{"compound": "Au2TaMg", "space_group": "I4/mmm, #139", "method": "PET-OMat-S (machine-learned potential)", "lowest ω_opt(Γ) (< 0 if imaginary) [1/cm]": 72.91}
{"compound": "ThHfI8", "space_group": "I-4m2, #119", "method": "HSE06", "remark": "without LO-TO splitting", "highest-frequency Γ mode without LO–TO splitting [1/cm]": 159}